First-principles data

A15 Nb₃Au, gold 4f core state, reference: gold, in space group 225 / r²SCAN / XPS binding energy referenced to EF 84.91 eV / shift in binding energy 0.91 eV / initial-state term of the binding energy shift ΔEB 1.28 eV / screening correction to the initial-state core-level shift -0.37 eV
Cs₂AlP₃O₁₀ (P2₁/c, No. 14) / r²SCAN / one-dimensional rms displacement of Cs atoms at 0 K 0.049 Å / one-dimensional rms displacement of Al atoms at 0 K 0.046 Å / one-dimensional rms displacement of P atoms at 0 K 0.043 Å / one-dimensional rms displacement of O atoms at 0 K 0.062 Å
beta-AgVO3 (Cm) / r2SCAN+SOC (remark: The holes are so heavy that they may hop rather than move in bands, which the calculation assumes) / intrinsic σ/τ along the most conductive axis at 900 K 0.00046 ×10¹⁸ per Ω m s / second-highest principal conductivity over scattering time at 900 K without doping 0.00027 ×10¹⁸ per Ω m s / undoped σ/τ along the least conducting axis at 900 K 9.9e-05 ×10¹⁸ per Ω m s
MnOSe (Pnma, No. 62), evaluated at temperature T = 600 K / r2SCAN+rVV10 / κL along a 18 W/mK / lattice contribution to the b-axis thermal conductivity 21 W/mK / κ_lat (c axis) 1.4 W/mK